Calculated properties

RhTi3Te5 (P63mc) by r2SCAN+rVV10 → formation enthalpy -0.7 eV per atom
Ca2Bi3SbO12 (P312) by HSEsol → formation enthalpy -1.5 eV per atom
ordered CoAs0.5P1.5 (P21) by r2SCAN → formation enthalpy -0.4 eV per atom
Zr3Pd4Ge2Si2 (Immm) by r2SCAN → formation enthalpy -0.9 eV per atom